Bi on Nb's site in amorphous Ni60Nb40, mean over sites by DFT-r2SCAN (remark: this method missed its lab check; a learned potential made the glass; only 1 site gave a value; sites were chosen for an easy hop of the host's atom) → activation energy of the vacancy hop relative to that of Nb itself (difference in barriers minus vacancy binding) -0.53 eV